Calculated properties

At the PBE0-D3(BJ) level, gaseous Sn(EtCp)2 shows a dipole moment of 0.56 D, an ε_HOMO of -5.99 eV, a calculated HOMO–LUMO gap of 5.20 eV, a zero point energy of 731.5 kJ mol⁻¹, a standard absolute molar entropy, 298 K of 541 J/(mol K) and a harmonic wavenumber of the strongest infrared band of 786 cm-1.